Calculated properties

Within DFT-r2SCAN, a Ga atom (bonded to 5 O; 2.40 Å from the defect) at interstitial H (charge -1; as a hydroxyl; nearest metals Ga at 2.4 Å, Ga at 2.5 Å, Zn at 2.5 Å, Ga at 2.7 Å and Ga at 2.9 Å) in Ga-Zn-O in the amorphous phase (Ga:Zn at. ratio 1:1) (remark: such values missed their lab check; a learned potential made the glass; metals trap two of the electrons, and in HSE06 such forms are almost never as stable as charge +1; includes a lasting rearrangement of the glass) is found to have a nuclear quadrupole coupling constant C_Q of ⁷¹Ga of -10.5 MHz and an EFG asymmetry parameter η of 0.82.
The etch step (*O)2SiF2 + HF(g) → (*O)SiF3 + *OH (HF breaking the Si-O back bond, with a neighbouring group of the surface as the proton's relay; once the site has reacted with 1 HF) on amorphous SiO2 with 4.1 OH per nm² (at a site where one Si atom starts bonded to F at 1.57, F at 1.58, O at 1.59, O at 1.61 Å, 1.45 nm² cell) was studied in ωB97M-V//r2SCAN+rVV10 with a CCSD(T) cluster correction (remark: r2SCAN+rVV10 missed its lab check on barriers; a lower path may exist; one patch of a glass that a learned potential made; one site of one small amorphous model; the surface is metastable, as it has a lower form), where its energy barrier from the adsorbed state equals 2.21 eV, its ETS − E_separated reactants equals 1.63 eV and its reverse activation energy equals 2.00 eV.
Within transition-state theory on rev-vdW-DF2//r2SCAN+rVV10, the reaction SiH4(g) → SiH3* + H* (dissociative adsorption) at the two atoms of one dimer (bare Si and bare Si) on 2×1-reconstructed clean Si(001) (surface supercell of 2.36 nm²) (remark: r2SCAN+rVV10 missed its lab check on barriers) is found to have a log10(rate/s⁻¹) per free site from the gas at 1 Torr, 400 °C of 2.8, a log10(rate/s⁻¹) per free site from the gas at 1 Torr, 600 °C of 2.9, a log10(rate/s⁻¹) per free site from the gas at 1 Torr, 800 °C of 3.0, a log10(rate/s⁻¹) per free site from the gas at 1 Torr, 1000 °C of 3.1, a log₁₀ of the first-order rate constant for reaction from the adsorbed state, in s⁻¹, at 400 °C of 9.8 and a log₁₀ of the first-order rate constant for reaction from the adsorbed state, in s⁻¹, at 600 °C of 10.3.
Within LAK on r2SCAN geometries, an O atom (bonded to 1 In, 1 Ga and 1 Zn; 3.74 Å from the defect) at interstitial H (charge +1; as a hydroxyl; nearest metals Ga at 2.4 Å, In at 2.7 Å, Zn at 2.9 Å, In at 2.9 Å and Zn at 3.2 Å) in amorphous InGaZnO4 of low density (4.75 g/cm³) (remark: such values missed their lab check; a learned potential made the glass) is found to have an oxygen-17 quadrupolar coupling C_Q of 4.53 MHz.
Within ωB97M-V//ωB97X-D3(BJ), dissociative electron ionisation of an isolated Sc(NCO)₃ molecule into Sc(NCO)₂⁺, neutral NCO and 2 outgoing electrons (remark: not checked against measurements) is found to have a thermochemical threshold at 0 K of 11.99 eV.
Lu5Ir2 [C2/c] (r2SCAN structure, axes b < c < a) was studied in HSE06 + Boltzmann transport with a constant relaxation time (remark: the same calculation in r2SCAN missed its lab check on Hall coefficients for a constant mean free path), where its orientationally averaged weak-field ordinary Hall coefficient at 295 K equals -7.22 ×10⁻¹⁰ m³/C.
gaseous SbEt (name: ethylantimony) was studied in ωB97M-V without VV10//ωB97X-D3(BJ) (remark: not checked against measurements), where its mean static electronic polarizability volume α′ equals 10.7 Å^3.
Within DFT-PBEsol, SrTiO₃ perovskite with 1 Mg on Ti sites and 1 oxygen vacancy per 8 f.u. (stress-free P1 structure, lowest-energy arrangement identified) (remark: not checked against measurements) is found to have a calculated Eg of 1.78 eV.
Within r2SCAN+rVV10, the perovskite polymorph of SrTiO₃ ((111) film clamped to the lattice of SrVO3, space group P-1, pseudocubic axes a ≤ b ≤ c) (remark: not checked against measurements; from finite fields, so perhaps 2-3% low) is found to have an aa component of the electronic dielectric tensor of 5.59, a clamped-ion permittivity along the b axis of 5.59 and an optical dielectric constant along the c axis of 5.58.
Within HSE06 ΔSCF on r2SCAN geometries, a defect pair of an In vacancy defect and N on the O site in bixbyite In₂O₃ [Ia3̄] (charge +2, on the In site with 6 O at 2.13 to 2.23 Å, atom: In with 5 O at 2.07 to 2.17 Å, 2.3 Å from the defect) (remark: such values missed their lab check, which had only other elements) is found to have an In 3d binding energy shift with respect to the corresponding site in the pristine bulk of 1.16 eV and an In 3d binding energy minus its site-averaged value in the defect-free lattice of 1.18 eV.
AlN(10-10), with one F on each top Al and one H on each top N, after adsorbing 8.6 HF per nm² (cell area 0.93 nm²) was studied in r2SCAN+rVV10 (remark: a rebuilt layer, which a real surface needn't reach), where its initial mean Bader charge of surface N later bonded to 1 added H equals -2.49 e, its mean Bader charge of surface N bonded to 1 added H, after modification equals -2.08 e, its average initial length of the N–Al back bonds left unbroken by the modification, for surface N atoms that bond to 1 added H equals 1.881 Å and its average length of the unbroken N–Al back bonds after surface modification, for surface N atoms with 1 added H attached equals 1.905 Å.
Within rev-vdW-DF2, an adlayer of CH3 on Mo(110) (1.12 nm² cell) (remark: at best metastable in rev-vdW-DF2; a forced packing, past saturation) is found to have a work function at an adsorbate density of 12.5 nm⁻² of 3.81 eV and a Bader net charge per adsorbed species (mean) at 12.5/nm² of -0.46 e.
Within optB88-vdW//rev-vdW-DF2, BH₂OC(CH₃)(CHC(CH₃)(O))* → BH₂* + acac* on Ru(0001) (acac: acetylacetonate) (remark: the same calculation in rev-vdW-DF2 missed its lab check) is found to have an energy barrier for the surface reaction from the adsorbed initial state of 1.01 eV and an apparent activation energy relative to the gas-phase reactant of -1.49 eV.
a regular In-O bond near the interface of amorphous Al2O3 on amorphous InGaZnO4 (3.3 Å into the amorphous InGaZnO4 from interface 2, total charge 0, reaction: In-O + HF → In-F + H-O) was studied in DFT-r2SCAN (remark: one path at one site in one model; the start was held apart, and is no minimum; the start is hardly a minimum; more than one step, with one saddle converged; the path dips below its start; only H's modes are counted; not checked against measurements), where its zero-point energy of the transition state minus that of the reactant state, with hydrogen equals 0.028 eV, its ZPE correction to the forward barrier (D) equals 0.020 eV, its zero-point vibrational energy correction to the reverse activation barrier, ordinary hydrogen (¹H) equals -0.015 eV, its zero-point energy correction to the reverse barrier for deuterium equals -0.011 eV, its reaction ZPE change, products minus reactants, with ¹H equals 0.043 eV and its ΔE_ZPE (reaction, D) equals 0.031 eV.
the gas-phase ion-pair formation e⁻ + GaOF → GaO⁺ + F⁻ + e⁻ was studied in PBE0-D3(BJ)//ωB97X-D3(BJ) (remark: not checked against measurements), where its thermochemical threshold at 0 K equals 11.05 eV.
the gas-phase dissociative electron attachment e⁻ + TeMe2 → TeMe + CH3⁻ was studied in ωB97M-V//ωB97X-D3(BJ) (remark: not checked against measurements), where its thermochemical threshold at 0 K equals 2.13 eV.
Within r2SCAN-D4//ωB97X-D3(BJ), the gas-phase dissociation Ti(NMe2)2(OH)2 → Ti(NMe2)(OH)2 + NMe2 (remark: not checked against measurements) is found to have a bond dissociation energy D_0 of 3.09 eV.
Within r2SCAN + Boltzmann transport with a constant relaxation time, Zr₂NiP₂ [P6₃/mmc] (DFT-r2SCAN optimised crystal structure) (remark: this method missed its lab check on Hall coefficients for a constant mean free path) is found to have a normal Hall coefficient at 295 K (low field along a, negative for n-type conduction) of -28.0 ×10⁻¹⁰ m³/C, an ordinary weak-field Hall coefficient at 295 K with the field along the c axis (negative for electron-like carriers) of -18.6 ×10⁻¹⁰ m³/C and an orientationally averaged weak-field ordinary Hall coefficient at 295 K of -24.9 ×10⁻¹⁰ m³/C.
Within vdW-DF2, AlMe3 adsorbed on TiN(111), with a full layer of NH in the places of the next N (coverage 1.08 per nm², intact) (remark: not checked against measurements; an idealized termination; counts from the monomer, though the vapour can be largely dimers) is found to have an E_slab+ads − E_slab − E_ads,free of -0.47 eV.
Si (Fd-3m) with Bi on 0.463% of the Si sites (2.3×10²⁰ cm⁻³) (periodic array of neutral dopants, at the undoped r2SCAN lattice, no spin-orbit coupling) was studied in LAK on r2SCAN geometries (remark: not checked against measurements), where its penetration of the Fermi level into the rigid conduction band of the undoped host filled with as many electrons equals 0.115 eV and its electronic density of states at EF from the undoped band structure, rigidly filled with the same number of conduction electrons equals 3.2e+21 per eV per cm³.
an extra Ru atom in amorphous TaN (relaxed from the largest voids, mean over sites) was studied in PBEsol on r2SCAN geometries (remark: the same calculation in r2SCAN missed its lab check; a learned potential made the glass; some hops end in hardly any well; single hops understate the barrier to diffusion), where its lowest single-hop migration barrier equals 1.66 eV and its saddle-point solution energy of the lowest-barrier hop vs. bulk Ru equals 2.19 eV.
The reaction [CH3O3S]* + MoCl5 → Cl* + [CH3O3S]MoCl4 at a full inhibitor layer of methanesulfonic acid (bound by MeSO3H + OH* → CH3SO3* + H2O; 3.6 per nm²) on a-Al₂O₃ (7.2 OH/nm²) (1.11 nm² supercell, gas pressure 10 Pa) was studied in transition-state theory on rev-vdW-DF2//r2SCAN+rVV10 (remark: not checked against measurements; from a constrained structure, not a true saddle; in the adsorbed product the ligand only bridges to the surface; one patch of a glass that a learned potential made; the slab has a lower form; the true top may be higher; with estimated vibrations), where its base-10 logarithm of the per-site net rate in s⁻¹ at 250 °C, assuming no competing reactions equals -6.7, its base-10 logarithm of the per-site net rate in s⁻¹ at 400 °C, assuming no competing reactions equals -5.7 and its base-10 logarithm of the per-site net rate in s⁻¹ at 550 °C, assuming no competing reactions equals -5.1.
Within r2SCAN+rVV10, the etch step (*NH)2(*O)SiF + HF(g) + H2O(g) → (*NH)(*O)SiF2 + *NH2 + H2O(g) (HF breaking the Si-N back bond, with H2O as the proton's relay) on a-Si₂N₂O with coverages of 1.7 nm⁻² for NH₂, 3.4 nm⁻² for OH and 3.4 nm⁻² for NH (at the Si initially coordinated to one F (1.59 Å), one O (1.64 Å) and two N (1.69, 1.71 Å), cleavage of its 1.71 Å bond, 1.18 nm² surface cell) (remark: its edge-sharing tetrahedra may be unusually reactive; one patch of a glass that a learned potential made; one site of one small amorphous model; the surface is metastable, as it has a lower form) is found to have a length of the newly formed Si–F bond in the product of 1.58 Å and a length of the newly formed N–H bond in the product of 1.01 Å.
Within one-shot HSE06 on r2SCAN+rVV10 orbitals and geometries, an isolated slab with 12 metal-atom layers built from bulk ferroelectric Pca21 HfO₂ in the (011) orientation (P along c, adsorption of 1 OH⁻ on the P+ surface and 1 H⁺ on the P− surface per 37 Å²) (remark: not checked against measurements; sensitive to the arrangement of H) is found to have a change in ionization potential relative to the bare film (from the bulk VBM, averaged over both surfaces) of 0.13 eV.